{"formula": "(110)-oriented MgV2O6 surface", "sg": "C2/c", "case": "top layer O (out of VO), then V (out of VO) and O, from the bulk band edges", "xc": "DFT-HSE06", "ionization energy [eV]": 9.95}
{"formula": "(111)-oriented K2NaMnO4 surface", "sg": "Fddd", "case": "top layer O, then K and MnO", "xc": "r2SCAN+U", "outer atoms move out from slab middle (O) [Å]": -0.19}
{"formula": "(100)-oriented Sr2WO5 surface", "sg": "Pnma", "case": "top layer 2 O, then Sr (out of SrW), O, W (out of SrW) and O, from the bulk band edges", "xc": "DFT-HSE06", "electron affinity [eV]": 2.08}
{"formula": "(010)-oriented ordered Hg0.5Cd0.5Se surface", "sg": "Pmn2_1", "case": "top layer a half-occupied layer of HgSe, then CdSe, from the bulk band edges", "xc": "DFT-HSE06", "ionization energy [eV]": 6.35}
{"formula": "(001)-oriented BaIr2Si2 surface", "sg": "P2_1/c", "case": "top layer a half-occupied layer of Ba, then Ir, Si, Ir, Si, Si, Ir, Si, Ir, 2 Ba and Ir", "xc": "DFT-r2SCAN", "tensile surface stress averaged over directions [N/m]": 0.4}
{"formula": "TixZr1−xO2 (x = 0.95)", "sg": "Pbca", "case": "random substitutional alloy", "xc": "DFT-HSE06", "gaps to the conduction edge at other points (near k = (0.32, 0.04, 0)) [eV]": 4.06}
{"formula": "(001)-oriented ordered MnNi2Ga0.5Al0.5 surface", "sg": "P4/mmm", "case": "top layer a half-occupied layer of MnGa, then 2 Ni", "xc": "DFT-r2SCAN", "outer atoms move out from slab middle (Mn) [Å]": -0.13, "outer atoms move out from slab middle (Ga) [Å]": -0.26}
{"formula": "(101)-oriented natisite-type Na2TiGeO5 surface", "case": "top layer a half-occupied layer of Na, then 2 O", "xc": "DFT-r2SCAN", "surface energy [J/m²]": 0.72}